DFT results

Q: What does RPBE//rev-vdW-DF2 give for the step in which adsorbed MoHCl3 and adsorbed H react to give adsorbed MoCl3 and adsorbed H2 on Mo(110) (remark: this method puts whole depositions too far uphill)?
A: The reaction energy (each species adsorbed separately) is 1.34 eV.

Task: estimate the r2SCAN ΔSCF result for a magnesium–oxygen divacancy in MgO (charge 0, atom: Mg with 6 O at 1.98 to 2.12 Å, 4.2 Å from the defect) (remark: such values missed their lab check, which had only other elements; the frozen core may make Mg's shifts 10 to 20% too large).
Answer: core-level Mg 2p binding-energy shift (relative to the perfect crystal) -0.45 eV, initial-state part of the Mg 2p shift (relative to the perfect crystal) -0.44 eV and final-state (screening) part of the Mg 2p shift (relative to the perfect crystal) -0.01 eV

Q: What does DFT-r2SCAN give for interstitial phosphorus diffusion in polar orthorhombic HfO2 (Pca21, orthorhombic) (path: the lowest for long-range travel along one line, charge -1) (remark: a rival form or path lies close; not checked against measurements)?
A: The lowest principal value of the saddle's elastic dipole less the ground state's orientation average (positive if it expands the crystal) is -19.9 eV, the middle principal value of the saddle's elastic dipole less the ground state's orientation average (positive if it expands the crystal) is -3.1 eV and the highest principal value of the saddle's elastic dipole less the ground state's orientation average (positive if it expands the crystal) is 13.2 eV.

Task: estimate the r2SCAN+rVV10 result for a neutral O atom on N's site in pristine GaN(10-10) surface with −3.0% strain applied in the surface plane (1.24 nm² cell) (remark: this method missed its lab check; includes a rearrangement of the surface; the reference has a trapped carrier, so it depends on that one's depth).
Answer: segregation energy from the sixth atomic layer to the second atomic layer (negative if favourable) -0.55 eV

Q: What does harmonic transition-state theory on RPBE//rev-vdW-DF2 give for the reaction (MeCp)* + O* → cyclo[C(CH2)CHCHCHCH]* + OH* on Rh(211)?
A: The log10 of the forward rate constant in s⁻¹ (200 °C, per site at unit coverages) is -0.3, the log10 of the forward rate constant in s⁻¹ (300 °C, per site at unit coverages) is 1.9, the log10 of the forward rate constant in s⁻¹ (400 °C, per site at unit coverages) is 3.5 and the log10 of the backward rate constant in s⁻¹ (300 °C, per site at unit coverages) is 0.8.

Task: estimate the DFT-PBEsol result for charge-compensated Lu-doped tetragonal ZrO2 (P42/nmc) with Lu on 6.25% of cation sites and vacancies on 1.56% of O sites (clamped to the polar phase's (001) plane at 0% biaxial strain, in its own lowest orientation, one quasi-random Zr30Lu2O63 cell) (remark: the same calculation in r2SCAN+rVV10 missed its lab check).
Answer: mean static permittivity (at fixed strain) 49.1, static permittivity normal to the film (at fixed strain, with its fourfold axis in the film's plane) 63.7, lowest principal static permittivity (at fixed strain) 21.1, middle principal static permittivity (at fixed strain) 58.4 and highest principal static permittivity (at fixed strain) 67.8

Q: What does r2SCAN-D4/SMD//B3LYP-D4 with 12 explicit outer waters give for the reaction [Ga(H2O)6]³⁺ + CH2N5⁻ ⇌ [Ga(CH3N5)(OH)(H2O)4]²⁺ + H2O in aqueous solution (ligand, in any protonation state: 5-aminotetrazolate) (remark: the same calculation in ωB97M-V/SMD missed its lab check; the method's mean absolute error on like measurements is 1.9 log units)?
A: The log10 of the binding constant at 25 °C is 4.8.

Q: What does RPBE//rev-vdW-DF2 give for Co(tmeda)Cl2* + Al(C2H5)3* → Co(tmeda)Cl* + Al(C2H5)3Cl* on the Al/Co-terminated CoAl(110) surface (tmeda: tetramethylethylenediamine) (remark: may include the slab's own magnetism; only an estimate, as no saddle converged)?
A: The activation barrier from the separately adsorbed reactants is 1.55 eV.

Q: What does optB88-vdW//rev-vdW-DF2 give for CH3CH(CH3)NCCH2 adsorbed on Si-terminated NiSi2(111) (remark: the same calculation in rev-vdW-DF2 missed its lab check)?
A: The adsorption energy (negative if bound) is -2.24 eV and the formation energy (against CH4(g), NH3(g) and H2(g)) is 3.84 eV.

Q: What does r2SCAN+rVV10 give for polar orthorhombic (Pca21) HfO2 with Ca on 3.12% of the cation sites and compensating vacancies on 1.56% of the O sites ((111) film at +2% biaxial strain, one quasi-random Hf31CaO63 cell, uniform polarization reversal with the polar and spacer layers swapping roles) (remark: another path to the same state is lower)?
A: The volume per cation site (at the transition state) is 35.47 Å³ and the theoretical band gap (at the transition state) is 4.29 eV.

Task: estimate the r2SCAN with a full core hole result for an O atom (neighbours In at 2.05 Å (which has 5 O), In at 2.08 Å (6 O), In at 2.11 Å (6 O)) in a-In–Ga–Zn–O with cation ratio In:Ga:Zn = 4:1:1 (defect-free, quenched sample 3, 1 eV broadening, energy scale calibrated to ZnO's measured peak) (remark: not checked against measurements; a learned potential made the glass).
Answer: peak cross-section of the O K-edge absorption (1st of 2 peaks) 0.93 Mb and peak cross-section of the O K-edge absorption (2nd of 2 peaks) 0.77 Mb

Task: estimate the RPBE on r2SCAN+rVV10 geometries result for single V atom on suspended h-BN monolayer with a tetravacancy centred on one N whose 6 edge atoms are substituted by O (remark: the same calculation in r2SCAN+rVV10 missed its lab check).
Answer: binding energy (at its deepest site, against the free atom, positive if bound) 0.21 eV, energy relative to the free atom (at the transition state for passing through) 0.08 eV, energy relative to an adatom on the pristine sheet (at its deepest site) 0.07 eV and energy relative to an adatom on the pristine sheet (at the transition state for passing through) 0.36 eV

Task: estimate the DFT-r2SCAN result for the Σ27 (115)[1-10] symmetric tilt grain boundary in CsCl-type RuAl.
Answer: radius of the largest interstitial hole, to the nearest nucleus 1.99 Å

Task: estimate the DD-RSH-CAM result for an iron-for-aluminum substitution in ordered In0.75Al0.25As (P-43m, cubic) (an ordered alloy) (remark: spin-orbit coupling matters here, and is left out; less sure for a partly filled d or f shell; this method missed its lab check).
Answer: transition level above valence band (0/-1) 0.43 eV and transition level below conduction band (0/-1) 0.72 eV

Q: What does r2SCAN+rVV10 give for the reaction O-H* + MoF6 → O-MoF5* + HF on amorphous Si2N2O (1.7 NH2/nm², 3.4 OH/nm², 3.4 NH/nm²) (1.18 nm² cell) (remark: this method missed its lab check on barriers; includes a surface proton's move; its edge-sharing tetrahedra may be unusually reactive; one patch of a glass that a learned potential made; the slab has a lower form)?
A: The activation barrier (from the adsorbed state) is 0.75 eV.

Q: What does rev-vdW-DF2 give for the step in which adsorbed H2O and adsorbed F react to give adsorbed HF and adsorbed OH on W(110) (remark: this method missed its lab check; a lower minimum lies just before the saddle)?
A: The activation barrier from the separately adsorbed reactants is 0.47 eV.

Task: estimate the RPBE//rev-vdW-DF2 result for the elementary step CH3NCH* + * → CH3N* + CH* on Si-terminated TiSi2(111) in the C54 phase (remark: not checked against measurements).
Answer: reaction energy (each species adsorbed separately) -0.29 eV

Q: What does B2GP-PLYP-D3(BJ)//ωB97X-D3(BJ) give for the gas-phase dissociative ionization e⁻ + AuMe(PH3) → Au(PH3)⁺ + CH3 + 2 e⁻ (remark: not checked against measurements)?
A: The thermochemical threshold energy at 0 K is 9.74 eV.

Task: estimate the r2SCAN molecular dynamics result for the recoil ejection of H from the surface of β-Si3N4(10-10) slab carrying 4.5 NH2 and 4.5 NH per square nanometer (kick along the outward normal to the H atom, which has 1 H-N bond to the surface and is outermost, 1.32 nm² cell at 0 K, one trajectory after a recoil of 5.526 eV).
Answer: magnetic moment within the H's atomic spheres (at 1.73 fs) 0.00 μB, magnetic moment within the H's atomic spheres (at 4 fs) 0.00 μB, magnetic moment within the H's atomic spheres (at 8.28 fs) 0.31 μB, magnetic moment within the H's atomic spheres (at 15.24 fs) 0.37 μB, magnetic moment within the H's atomic spheres (at 22.51 fs) 0.38 μB and magnetic moment within the H's atomic spheres (at 29.81 fs) 0.38 μB

Task: estimate the DFT-r2SCAN result for an O atom (neighbours Zn at 1.99 Å (which has 4 O), Zn at 2.06 Å (4 O), In at 2.10 Å (5 O), In at 2.12 Å (4 O); 2.98 Å from the defect) at an O vacancy holding one H (charge 0; as H on metal; the missing O was bonded to 1 In and 3 Zn; nearest metals Zn at 1.7 Å, In at 1.9 Å, Zn at 2.1 Å, Zn at 2.6 Å and Zn at 3.5 Å) in a-In–Ga–Zn–O with cation ratio In:Ga:Zn = 1:1:2 (remark: not checked against measurements; a learned potential made the glass; it may ionize in a larger cell; this form is never the stable one in HSE06).
Answer: isotropic ¹⁷O hyperfine coupling -50.7 MHz, principal ¹⁷O hyperfine value (smallest in size) -42.6 MHz, principal ¹⁷O hyperfine value (middle in size) -42.8 MHz and principal ¹⁷O hyperfine value (largest in size) -66.5 MHz

Q: What does DFT-r2SCAN give for a Ga atom (neighbours O at 1.84, 1.85, 1.89 and 1.99 Å; nearest metal Ga at 2.69 Å; 2.05 Å from the defect) at an O vacancy holding one H (charge 0; as H on metal; the missing O was bonded to 3 Ga; nearest metals Ga at 1.8 Å, Ga at 2.0 Å, Ga at 2.1 Å, Ga at 3.2 Å and Ga at 3.4 Å) in Ga2O3 in the amorphous phase (remark: a learned potential made the glass; this form is never the stable one in HSE06)?
A: The net s spin on the atom (in its PAW sphere) is 0.026 electrons, the net p spin on the atom (in its PAW sphere) is 0.031 electrons and the net d spin on the atom (in its PAW sphere) is 0.017 electrons.

Q: What does r2SCAN-D4//ωB97X-D3(BJ) give for the gas-phase dissociative electron attachment e⁻ + SiI3 → SiI2⁻ + I (remark: not checked against measurements)?
A: The thermochemical threshold energy at 0 K is -0.10 eV.

Task: estimate the B3LYP-D4/C-PCM with no outer waters result for aqueous [In(C4H5NO4)(H2O)3]⁺ (octahedral, singlet, ligand bound by 1 amine N and 2 carboxyl O; ligand, in any protonation state: L-aspartate).
Answer: highest harmonic wavenumber 3795 cm-1

Task: estimate the r2SCAN-D4//PBE0-D3(BJ) result for the gas-phase reaction [GaMe2(NH2)]2 → 2 GaMe2(NH2) (remark: not checked against measurements).
Answer: dissociation enthalpy at 298 K 187.7 kJ/mol

Task: estimate the HSE06 on r2SCAN+rVV10 geometries result for TiO2 anatase ((100) film at +0.5% biaxial strain, space group Imma) (remark: not checked against measurements).
Answer: theoretical band gap 3.70 eV

Task: estimate the optB88-vdW//rev-vdW-DF2 result for CH2N_ad → CH2_ad + N_ad on PtSi (011) (Si-terminated, axes b < a < c) (remark: not checked against measurements; the surface itself rearranges).
Answer: reaction energy (each species adsorbed separately) 1.17 eV

Q: What does transition-state theory on ωB97M-V//r2SCAN+rVV10 give for the reaction O-H* + Mo(MeCp)(CO)2(NO) → O-Mo(CO)2(NO)* + MeCpH (Mo(MeCp)(CO)2(NO) = dicarbonyl(methylcyclopentadienyl)(nitrosyl)molybdenum) on hydroxylated m-ZrO2(-111) slab carrying 4.5 bridging OH per nm² (1.33 nm² cell, gas at 10 Pa) (remark: r2SCAN+rVV10 missed its lab check on sticking probabilities; with estimated vibrations)?
A: The Arrhenius activation energy of the reaction from the adsorbed state (250 °C) is 1.46 eV, the log10 of the rate constant of the reaction from the adsorbed state in s⁻¹ (250 °C) is -1.0, the log10 of the reverse rate constant in s⁻¹ (250 °C) is 10.2 and the log10 of the reaction probability per collision (250 °C) is -9.6.

Task: estimate the PW6B95-D3(BJ)//ωB97X-D3(BJ) result for the gas-phase oxidative addition RhCl3 + NH3 → RhH(NH2)Cl3 (remark: the same calculation in ωB97M-V missed its lab check on transition metals' reaction enthalpies; a ground state's spin is unsure; a species has a lower, rearranged form).
Answer: reaction enthalpy at 298 K 37.8 kJ/mol

Task: estimate the LAK + defect scattering theory result for a germanium-for-silicon substitution in Ni2Si (Pnma, orthorhombic) (remark: not checked against measurements).
Answer: residual resistivity in the dilute limit (averaged over directions) 0.397 μΩ cm per at.%

Task: estimate the r2SCAN ΔSCF result for a Ga atom (neighbours O at 1.83, 1.83, 1.83 and 1.89 Å; nearest metal Zn at 2.82 Å; 3.97 Å from the defect) at interstitial H (charge +1; as a hydroxyl; nearest metals Zn at 2.2 Å, Zn at 2.4 Å, Ga at 2.4 Å, Zn at 2.5 Å and Zn at 2.5 Å) in a-In–Ga–Zn–O with cation ratio In:Ga:Zn = 1:3:2 (remark: not checked against measurements; a learned potential made the glass; without the cell's charged background, about 0.2 eV higher per unit of positive charge).
Answer: core-level Ga 2p binding-energy shift (relative to its element's mean in the defect-free film) 0.12 eV

Task: estimate the LAK on r2SCAN geometries result for an In atom (bonded to 6 O at 2.11 to 2.34 Å) in amorphous In-Ga oxide (In:Ga = 2:1) (defect-free, quenched sample 1) (remark: such values missed their lab check, which had only other elements; a learned potential made the glass).
Answer: quadrupole coupling C_Q of ¹¹⁵In -92 MHz

Task: estimate the PBEsol on r2SCAN+rVV10 geometries result for substitutional Mg_Zr defect at the (010) 180° domain wall of Pca2_1 ZrO2 (with the tetragonal pattern reversed and the polar layers in register, which is locally Pbca, charge -2, defect at (0, 0, 0) of the non-polar parent's cell, one defect per 54 Å² of wall) (remark: not checked against measurements; uncorrected for its images' field, which can attract the wall).
Answer: binding energy to the wall (positive if they attract) 0.039 eV and size of its energy difference between the two domains 0.000 eV